{"compound": "boundary in a bicrystal of MnP-type NiSi twinned on (012)", "method": "r²SCAN", "shortest Ni-Ni distance [Å]": 2.42, "shortest Ni-Si distance [Å]": 2.24, "shortest Si-Si distance [Å]": 2.45}
{"compound": "the Σ13 (510)[001] symmetric tilt grain boundary in fluorite NiSi2", "method": "r²SCAN", "remark": "a lower structure may exist", "shortest Ni-Ni distance [Å]": 2.40, "shortest Ni-Si distance [Å]": 2.22, "shortest Si-Si distance [Å]": 2.29}
{"compound": "NiAl", "space_group": "Pm-3m, No. 221", "system": "under [100] uniaxial compressive stress", "method": "r²SCAN", "remark": "past the first instability in r2SCAN", "shortest Ni-Ni distance (among the unstrained crystal's neighbours, at the highest stress) [Å]": 2, "longest Ni-Ni distance (among the unstrained crystal's neighbours, at the highest stress) [Å]": 3.22, "shortest Al-Al distance (among the unstrained crystal's neighbours, at the highest stress) [Å]": 2, "longest Al-Al distance (among the unstrained crystal's neighbours, at the highest stress) [Å]": 3.22, "shortest Ni-Al distance (among the unstrained crystal's neighbours, at the highest stress) [Å]": 2.49, "longest Ni-Al distance (among the unstrained crystal's neighbours, at the highest stress) [Å]": 2.49}